First-principles data

We ran r2SCAN+SOC on thallium bromide (TlBr2) (Pnna) and found that its intrinsic Seebeck coefficient along the a axis at 900 K is -884 μV K⁻¹, its Seebeck tensor component Sbb at 900 K without doping is -946 μV K⁻¹ and its intrinsic Scc(900 K) is -713 μV K⁻¹.
When the P(2p) photoemission peak of chalcopyrite CdP2Sn (reference: CoP, in space group 62) is calculated with r²SCAN, the EB referred to the valence-band maximum (VBM) is 127.89 eV, the chemical shift of the core level is -1.61 eV, the initial-state contribution to the core-level shift is -1.89 eV and the final-state contribution to the CLS is 0.28 eV.
We ran r2SCAN+SOC on n-type carriers in bismuth magnesium oxide (BiMgO3) (P21/c) and found that its S (600 K, doping 1e+18 cm⁻³) is -662 μV K⁻¹, its S (600 K, doping 1e+19 cm⁻³) is -466 μV K⁻¹, its S (600 K, doping 1e+20 cm⁻³) is -282 μV K⁻¹ and its S (600 K, doping 1e+21 cm⁻³) is -146 μV K⁻¹.
We ran r²SCAN on CoAl6Ge2 (P-62m) and found that its Drude plasma frequency is 5.0 eV, its rms Fermi velocity is 0.93 ×10⁶ m/s, its sum of the spin-up and spin-down DOS at the Fermi energy is 0.17 per eV per atom, its electron–phonon coupling constant λ is 0.33, its transport electron-phonon coupling constant is 0.33 and its phonon energy at which the cumulative transport electron-phonon coupling reaches half its total is 16 meV.
When cubic Laves phase Co2Ta (at T = 600 K) is calculated with r²SCAN (remark: metallic, and in good metals electrons carry most of the heat; the lattice part leaves out scattering by electrons, so may be too high), the κL is 7.6 W/(m·K), the lattice thermal conductivity without isotope scattering is 7.6 W/(m·K), the lattice contribution to the thermal conductivity with 100 nm grains is 6.1 W/(m·K), the lattice thermal diffusivity (D_lat) is 2.4 mm²/s, the isochoric heat capacity Cv is 3.17 MJ/(m³ K) and the heat-capacity-weighted anharmonic phonon linewidth as a percentage of frequency is 1.1.
When n-type carriers in ordered Cd0.5Zn0.5Se (P-4m2) is calculated with r2SCAN+SOC, the S (300 K, doping 1e+18 cm⁻³) is -219 μV K⁻¹ and the S (300 K, doping 1e+19 cm⁻³) is -75 μV K⁻¹.
We ran r²SCAN on barium calcium titanium oxide (BaCaTi2O6) (Amm2) (at T = 600 K) and found that its intragrain lattice thermal conductivity along a for a grain size of 100 nm is 3.4 W/(m·K), its κL along b in a single 100 nm grain is 2.7 W/(m·K) and its c-axis lattice thermal conductivity of a single 100 nm grain is 2.1 W/(m·K).
When MnSe2O5 (C2/c) is calculated with r2SCAN+U and HSE06, the maximum polar-mode LO frequency ωLO is 912 cm^-1.
When kappa-Al2O3 is calculated with r²SCAN, the elastic modulus c11 is 418 GPa, the elastic modulus c12 is 163 GPa, the elastic modulus c13 is 129 GPa, the elastic modulus c22 is 372 GPa, the elastic modulus c23 is 132 GPa and the elastic modulus c33 is 378 GPa.
When OScSe2Y (P4/nmm) (at T = 600 K) is calculated with r²SCAN, the intragrain lattice thermal conductivity along a for a grain size of 100 nm is 3.6 W/(m·K), the κL along b in a single 100 nm grain is 3.6 W/(m·K) and the c-axis lattice thermal conductivity of a single 100 nm grain is 0.78 W/(m·K).
We ran HSE06 on the Bi(4f7/2) photoemission peak of α-Bi2Mg3 and found that its EB referred to the valence-band maximum (VBM) is 155.19 eV.
When mercury phosphide (HgP2) (Pna21) is calculated with r²SCAN (remark: signs depend on the cell's orientation), the r23 (ionic) is -1.58 pm/V, the r51 (ionic) is -0.21 pm/V, the r13 (ionic) is -0.18 pm/V, the r33 (ionic) is -0.24 pm/V and the r42 (ionic) is -0.60 pm/V.
When MgGa2Te4 (I-42m) is calculated with r2SCAN+rVV10, the one-dimensional r.m.s. amplitude of vibration of magnesium atoms at 298 K is 0.132 Å, the one-dimensional r.m.s. amplitude of vibration of gallium atoms at 298 K is 0.121 Å and the one-dimensional r.m.s. amplitude of vibration of tellurium atoms at 298 K is 0.118 Å.
When GeRuS (Pmn21) is calculated with r²SCAN, the maximum longitudinal piezoelectric modulus e is 0.88 C/m², the effective d33 along the optimum direction is 2.3 pC/N, the max. piezo charge constant d (shear mode) is 3.5 pC/N, the magnitude of the hydrostatic piezoelectric strain constant is 3.8 pC/N, the maximum longitudinal g coefficient is 9.7 mV m/N and the maximum thickness-mode electromechanical coupling coefficient k_t² is 0.9 %.
When n-type carriers in Hf2Pd2AlBi intermetallic (I-42d) is calculated with HSE06+SOC, the S (600 K, doping 1e+18 cm⁻³) is -446 μV K⁻¹, the S (600 K, doping 1e+19 cm⁻³) is -375 μV K⁻¹, the S (600 K, doping 1e+20 cm⁻³) is -206 μV K⁻¹ and the S (600 K, doping 1e+21 cm⁻³) is -76 μV K⁻¹.
In the lab, Cu2SnTe3 (phase not stated) shows a thermal conductivity of 0.144 W/(cm K) (300 K, with excess Sn) and a thermal conductivity of 14.4 W/(m K) (polycrystal, 298 K). We ran r2SCAN+rVV10 on copper tin telluride (Cu2SnTe3) (Imm2) (at T = 300 K) and found that its κ_lat (a axis) is 9.0 W/(m·K), its κL,b is 8.1 W/(m·K) and its c-axis phonon thermal conductivity kph is 7.9 W/(m·K).